## Ge1 Ta2 V3 in R$\bar{3}$m
r²SCAN results
volume: 14.9 Å³ per atom

## Mo2AsTe4 in P-3m1
r2SCAN+rVV10 results
volume: 25.6 Å³ per atom

## Pd6 Y1 Zr1 in P6$_{3}$/mmc
r²SCAN results
volume: 16.6 Å³ per atom

## Sc1 Se2 in C2/m
r2SCAN0 results
volume: 24.3 Å³ per atom

## As2 Ge3 Hg1 Si4 in C2
r2SCAN+rVV10 results
volume: 22.2 Å³ per atom

## Sb1 Sc1 Te3 in C2/c
r2SCAN+rVV10 results
volume: 33.0 Å³ per atom

## La6 Na1 Pb1 in P4/mmm
PBEsol results
volume: 32.5 Å³ per atom

## K2SiS4 in C2/m
r²SCAN results
volume: 26.8 Å³ per atom

## Ga2 Nb3 Ti3 in R32
PBEsol results
volume: 16.2 Å³ per atom

## ordered In$_{0.25}$Ga$_{0.75}$Sb in P$\bar{4}$3m
r2SCAN+rVV10 results
volume: 29.9 Å³ per atom

## Nb3 O16 Ti3 W2 in C2
optB86b-vdW results
volume: 11.2 Å³ per atom

## Fe4 S2 Sb5 Sr2 Ta3 Ti2 in I$\bar{4}$m2
r²SCAN results
volume: 20.1 Å³ per atom